Calculated properties

compound, symmetry, system, method, remark, result, observed
cubic AlNb₄Te₈, "F4̄3m, cubic", -, r2SCAN, doubtful, electronic density of states near the Fermi level (within about 0.4 eV) 0.487 states/eV per atom, -
monoclinic AlGaY₂N₄, "P2/m, monoclinic", -, PET-OMAD-S (machine-learned potential), -, average volume per atom 11.5 Å³ per atom, -
BaPbRu2O6, Imm2, -, LAK, doubtful: it includes the strain energy of another functional's geometry, formation energy from the elements -1.71 eV atom⁻¹, -
monoclinic Sn₂Ni₂CuAg₃, "Pm, monoclinic", biaxially strained by +2% in the (001) plane, PBEsol, -, lattice parameter a 6.799 Å; b lattice parameter 4.341 Å; c lattice constant 8.518 Å; calculated density 9.801 g/cm³; mean nearest-neighbour distance 2.634 Å; shortest Ni–neighbor distance in the first coordination shell 2.539 Å, -
monoclinic Ge₁₅Si, "Pm, monoclinic", uniaxially strained by -3% along [010], GFN1-xTB (tight binding), -, average volume per atom 23.9 Å³ per atom, -
cubic Pb₂Y₂O₇, "Fd3̄m, cubic", -, MACE-MPA-0 (machine-learned potential), -, formation energy from the elements -1.99 eV atom⁻¹, -
hexagonal HgAuNa, "P6̄m2, hexagonal", -, PBE, without LO-TO splitting, ω_max(Γ) 137 cm-1, -
orthorhombic Te₂MoO₉, "Cmmm, orthorhombic", -, HSE06@PBE, -, calculated bandgap 1.48 eV, -
hexagonal CuCo, "P6₃/mmc, hexagonal", uniaxially strained by +0.8% along [11̄00], PBEsol, -, average strain perpendicular to the loading direction -0.251 %, -
Pb4Se3Te, C2/m, -, PBE, -, calculated bandgap 0.22 eV, -
tetragonal CdAs₂, "I4₁22, tetragonal", biaxially strained by +1% in the (001) plane, GLLB-SC, -, calculated bandgap 0.42 eV, "unstrained CdAs2 (tetragonal, I4122): band gap 1.0 eV"
h-BN, -, uniaxially strained by -1.6% along [112̄0], GFN1-xTB (tight binding), doubtful, direction-averaged hole mass mh (harmonic mean) 1.238 m_e, -